First-principles data

When the gas-phase dissociative ionization e⁻ + SbBr2 → SbBr + Br⁺ + 2 e⁻ is calculated with r2SCAN-D4//ωB97X-D3(BJ) (remark: not checked against measurements), the 0 K thermochemical limit for the reaction is 14.56 eV. We ran B2GP-PLYP-D3(BJ)//ωB97X-D3(BJ) on the gas-phase dissociative electron attachment e⁻ + SiFClBr2 → SiFBr2 + Cl⁻ (remark: not checked against measurements) and found that its 0 K thermochemical limit for the reaction is 1.09 eV.